Simulation summary

[DFT-PBEsol] carbon in Fd-3m, vacancy-assisted diffusion of substitutional gallium on carbon sites, path: the lowest for long-range travel, charge -2 (remark: depends on the cell's size; the same calculation in r2SCAN missed its lab check): migration volume (positive if pressure raises the barrier) = 5.2 Å³, slope of the migration barrier with tensile biaxial strain in the (001) plane (minimum over orientations) = -451 meV/%, slope of the migration barrier with tensile biaxial strain in the (001) plane (maximum over orientations) = 137 meV/%, slope of the migration barrier with tensile strain under uniaxial stress along [110] (minimum over orientations) = -223 meV/%, slope of the migration barrier with tensile strain under uniaxial stress along [110] (maximum over orientations) = 249 meV/%
[DFT-PBEsol] monoclinic ZrO2 in P21/c, Cl migration by the vacancy mechanism, path: the lowest for long-range travel within one plane, on O's site, paired with a vacancy of O, charge +1 (remark: a rival form or path lies close; not checked against measurements): migration volume (positive if pressure raises the barrier) = 0.2 Å³, slope of the migration barrier with tensile biaxial strain in the (001) plane = -17 meV/%, slope of the migration barrier with tensile strain under uniaxial stress along [100] = -17 meV/%